Computed values

Compound; System; Functional; Remark; Negative of the energy of occupied level 10 relative to vacuum, counted from the highest, degenerate levels grouped [eV]; Negative of the energy of occupied level 11 relative to vacuum, counted from the highest, degenerate levels grouped [eV]; Negative of the energy of occupied level 12 relative to vacuum, counted from the highest, degenerate levels grouped [eV]; Negative of the energy of occupied level 13 relative to vacuum, counted from the highest, degenerate levels grouped [eV]; Negative of the energy of occupied level 14 relative to vacuum, counted from the highest, degenerate levels grouped [eV]; Negative of the energy of occupied level 15 relative to vacuum, counted from the highest, degenerate levels grouped [eV]
gaseous c-C4F8O; name: octafluorotetrahydrofuran; G0W0@ωB97X-D3(BJ)//ωB97X-D3(BJ); not checked against measurements; 20.1; 20.7; 21.3; 21.8; 23.5; 26.1